Calculated properties

- Pt2Fe3Re3 in Amm2, no. 38: r²SCAN magnetic moment per atom 0.85 μB/atom
- NiAs-type CrTe, magnetic ordering: ferromagnetic: GGA-PBE (remark: doubtful: it includes the strain energy of another functional's geometry) ΔEf -0.01 eV per atom
- SnWS4 in P-3m1, no. 164: PBE+D3(BJ) cell volume per atom 19.5 Å3/atom
- AlSc2InN4 in P-4m2, no. 115: GGA-PBEsol (remark: without LO-TO splitting) highest phonon wavenumber at q = 0 (without LO–TO splitting) 670 cm^-1
- Pt2TiSe6 in P-3m1, no. 164, under biaxial strain of -2.4% in the (0001) plane: PBE+D3(BJ) out-of-plane strain normal to (0001) 2.951 %
- B5AlN6 in R3, no. 146: GFN1-xTB (tight binding) computed bandgap energy 5.25 eV
- CaH4ZnO4, two-dimensional structure, strained -1% along both in-plane axes: GGA-PBE strain energy 1.228 meV per atom, mean in-plane stress (σxx + σyy)/2 (negative in compression) -0.711 N/m
- PtLu2Li in Fm-3m, no. 225, -0.8% [001] uniaxial strain: GGA-PBEsol cell volume per atom 19.5 Å3/atom